Simulation summary

amorphous SiO2 after drying, with exposed, strained Si and a free OH coverage of 1.4 per nm², tricarbonyl(trimethylenemethane)ruthenium adsorbed on a full inhibitor layer of aniline (bound by aniline → C6H6N* + H*; 1.4 per nm²), surface cell area 1.45 nm² / transition-state theory on ωB97M-V//r2SCAN+rVV10 (remark: not checked against measurements; one patch of a glass that a learned potential made; the slab has a lower form; with estimated vibrations) / activation energy for molecular desorption from the Arrhenius equation at 250 °C: 0.59 eV / log10 of the rate coefficient for molecular desorption in s⁻¹ at 150 °C: 10.5 / log10 of the rate coefficient for molecular desorption in s⁻¹ at 250 °C: 11.8 / log10 of the rate coefficient for molecular desorption in s⁻¹ at 350 °C: 12.7